First-principles data

PbGeSSe(1 1 0) (Pmn2₁), 7.6 Å film | MS2 | ionization energy: 4.3 eV
SnGeSeTe(112̄0) (R3m), 10.6 Å film | hybrid DFT (HSE06) | electron affinity: 4.1 eV
SnHf₃S₆Se₂, sheet | DFT (r2SCAN) | mean distance to the nearest neighbour: 2.549 Å | height between the outermost atoms: 3.289 Å | lattice constant a: 7.395 Å | lattice constant b: 25.50 Å | mean distance from Sn to its 6 nearest neighbours: 2.609 Å | mean distance from Hf to its 6 nearest neighbours: 2.581 Å
Ge₂PBr (Pmn2₁) | DFT-PBE (remark: doubtful) | mean electron effective mass: 0.39 m_e